First-principles data

When FeVO4 [No. 152] is calculated with DFT (r2SCAN), the net magnetization is 0.00 μB per atom.